Within HSE06, monoclinic Cs$_4$AuHCl$_2$ (space group #10) (uniaxial strain ε = +1% along [010]) is found to have a lowest optical phonon frequency at Γ (imaginary shown as negative) of 24.65 1/cm.
Within PET-OMAD-S (machine-learned potential), orthorhombic BaAl$_2$Se$_2$Te$_2$ (space group #66) is found to have a lowest optical phonon frequency at Γ (imaginary shown as negative) of 26.02 1/cm.
rhombohedral ordered MgSe$_{0.5}$Te$_{0.5}$ (space group #166) was studied in HSE06, where its lowest optical phonon frequency at Γ (imaginary shown as negative) equals 75.14 1/cm.
tetragonal NbPtAl$_2$ (space group #123) (uniaxial strain ε = +0.75% along [001]) was studied in GGA-PBEsol, where its lowest optical phonon frequency at Γ (imaginary shown as negative) equals 87.59 1/cm.
Within r²SCAN, tetragonal YbPd$_2$Si$_2$ (space group #139) (in the unit cell of YbNi$_2$Si$_2$) is found to have a lowest optical phonon frequency at Γ (imaginary shown as negative) of 132.0 1/cm.
Within PET-MAD-S 1.6 (machine-learned potential), tetragonal VRu$_2$Zn (space group #123) (uniaxial strain ε = -0.5% along [110]) is found to have a lowest optical phonon frequency at Γ (imaginary shown as negative) of 123.1 1/cm.
monoclinic InCu$_2$Bi (space group #6) (P = 8 GPa) was studied in r²SCAN, where its lowest optical phonon frequency at Γ (imaginary shown as negative) equals 80.75 1/cm.
Within LDA, Sn2PbSi5 (space group Cm) is found to have a lowest optical phonon frequency at Γ (imaginary shown as negative) of 51.27 1/cm.
Within HSE06, NiAs-type chromium(II) telluride is found to have a lowest optical phonon frequency at Γ (imaginary shown as negative) of 50.21 1/cm.
tetragonal Ag$_2$CdSiSe$_4$ (space group #121) (uniaxial strain ε = +1% along [001]) was studied in GGA-PBEsol, where its lowest optical phonon frequency at Γ (imaginary shown as negative) equals 27.45 1/cm.
Within GGA-PBEsol, orthorhombic Li$_2$SnO$_3$ (lithium metastannate) (space group #36) is found to have a lowest optical phonon frequency at Γ (imaginary shown as negative) of 96.93 1/cm, an average ε$_∞$ of 3.608, an average κ$_L$ at room temperature of 6.393 W/mK, a mean κ$_{lat}$ of the monoisotopic crystal at room temperature of 6.497 W/mK and a long-wavelength index of refraction (isotropic average) of 1.899.
4H-zinc monosulfide (space group #186) (applied [1$\bar{1}$00]–[11$\bar{2}$0] shear of +6.75%) was studied in r²SCAN, where its lowest optical phonon frequency at Γ (imaginary shown as negative) equals 54.90 1/cm, its average ε$_∞$ equals 5.436 and its long-wavelength index of refraction (isotropic average) equals 2.331. Experimentally, unstrained ZnS (phase not stated) has an electronic permittivity of 5.17 and a refractive index of 2.37 (mean index).
Cu2Sb-type MnAlGe (space group P4/nmm) (at 20 GPa) was studied in HSE06, where its lowest optical phonon frequency at Γ (imaginary shown as negative) equals 130.8 1/cm.
Within PET-OMAD-S (machine-learned potential), orthorhombic Ti$_2$GaGe$_3$ (space group #38) ((001)-plane biaxial strain: +2.4%, cell clamped out of plane) is found to have a lowest optical phonon frequency at Γ (imaginary shown as negative) of 86.68 1/cm.
Within HSE06, rhombohedral Sb$_3$Se$_2$ (space group #166) (-3.6% (0001) biaxial strain) is found to have a lowest optical phonon frequency at Γ (imaginary shown as negative) of 30.67 1/cm.
Within GGA-PBEsol, rhombohedral CaMgSe$_2$ (space group #166) is found to have a lowest optical phonon frequency at Γ (imaginary shown as negative) of 116.4 1/cm, an average ε$_∞$ of 6.241, a long-wavelength index of refraction (isotropic average) of 2.498 and a refractive index difference n$_e$ − n$_o$ of 0.011.
Within PET-OMat-S (machine-learned potential), orthorhombic Au$_4$AgSn$_3$ (space group #25) (uniaxial strain ε = +1% along [001]) is found to have a lowest optical phonon frequency at Γ (imaginary shown as negative) of 22.95 1/cm.
tetragonal TiMg (space group #129) was studied in r²SCAN, where its lowest optical phonon frequency at Γ (imaginary shown as negative) equals 132.1 1/cm.
tetragonal ordered GeS$_{0.5}$Se$_{0.25}$Te$_{0.25}$ (space group #99) was studied in LDA, where its lowest optical phonon frequency at Γ (imaginary shown as negative) equals -90.57 1/cm.
Within rVV10, niobium tungsten telluride (NbWTe4) (space group Cm, monoclinic) is found to have a lowest optical phonon frequency at Γ (imaginary shown as negative) of 76.93 1/cm.
hexagonal Pt$_3$Ru$_3$GeSi$_2$ (space group #189) was studied in PET-OMAD-S (machine-learned potential), where its lowest optical phonon frequency at Γ (imaginary shown as negative) equals 42.77 1/cm.
trigonal ordered Mg$_{0.5}$Cd$_{0.25}$Hg$_{0.25}$Te (space group #156) (-2% (0001) biaxial strain) was studied in GGA-PBEsol, where its lowest optical phonon frequency at Γ (imaginary shown as negative) equals 20.27 1/cm.
Within rigid-ion Morse (force field), rhombohedral NiSiO$_3$ (nickel metasilicate) (space group #148) (uniaxial strain ε = -0.75% along [0001]) is found to have a lowest optical phonon frequency at Γ (imaginary shown as negative) of 170.7 1/cm.
h-MgO (space group P63/mmc) was studied in r²SCAN, where its lowest optical phonon frequency at Γ (imaginary shown as negative) equals 287.8 1/cm, its average κ$_L$ at room temperature equals 83.84 W/mK, its κ$_{ph}$(300 K) perpendicular to the c axis equals 59.83 W/mK, its c-axis κ$_{lat}$ at room temperature equals 131.9 W/mK and its mean κ$_{lat}$ of the monoisotopic crystal at room temperature equals 91.13 W/mK. As measured, MgO (Fm-3m) has a thermal conductivity of 36 W/(m K) (filler material), a thermal conductivity of 37.7 W/(m K) (298 K) and a thermal conductivity of 40 W/(m K) (ceramic, 298 K, approximate typical value, dense, fine-grained).